Q: What does transition-state theory on PBEsol give for a single Ru adatom on Cu(100) with Cr in a quarter of its top layer (remark: not checked against measurements; a lower route may have been missed; a lower site may have been missed; functionals disagree on its spin; the added element's arrangement is assumed)?
A: The Γ_hop per path in the easiest direction at 25 °C is 3.9e-11 s⁻¹, the Γ_hop per path in the easiest direction at 100 °C is 1.7e-06 s⁻¹, the Γ_hop per path in the easiest direction at 250 °C is 0.32 s⁻¹ and the Γ_hop per path in the easiest direction at 400 °C is 270 s⁻¹.

Q: What does transition-state theory on RPBE with r²SCAN+rVV10's prefactor give for a lone Ru adatom on an Pt-doped Ru(0001) surface (1/4 of top-layer sites substituted) (remark: not checked against measurements; the added element's arrangement is assumed)?
A: The Γ_hop per path in the easiest direction at 25 °C is 6e-05 s⁻¹, the Γ_hop per path in the easiest direction at 100 °C is 0.15 s⁻¹, the Γ_hop per path in the easiest direction at 250 °C is 1200 s⁻¹ and the Γ_hop per path in the easiest direction at 400 °C is 160000 s⁻¹.

Task: estimate the transition-state theory on rev-vdW-DF2 with r²SCAN+rVV10's prefactor result for a single Co adatom on TiN(111), with a full layer of O in the places of the next N (remark: the same calculation in r2SCAN+rVV10 missed its lab check on barriers; an idealized termination).
Answer: Γ_hop per path in the easiest direction at 25 °C 130000 s⁻¹, Γ_hop per path in the easiest direction at 100 °C 4e+06 s⁻¹, Γ_hop per path in the easiest direction at 250 °C 2e+08 s⁻¹ and Γ_hop per path in the easiest direction at 400 °C 1.8e+09 s⁻¹

Q: What does transition-state theory on r²SCAN+rVV10 give for an isolated Cu adatom on Mo(110) whose top layer contains In at a fraction of 1/4 (remark: not checked against measurements; the added element's arrangement is assumed)?
A: The Γ_hop per path in the easiest direction at 25 °C is 2.1 s⁻¹, the Γ_hop per path in the easiest direction at 100 °C is 580 s⁻¹, the Γ_hop per path in the easiest direction at 250 °C is 360000 s⁻¹ and the Γ_hop per path in the easiest direction at 400 °C is 1.3e+07 s⁻¹.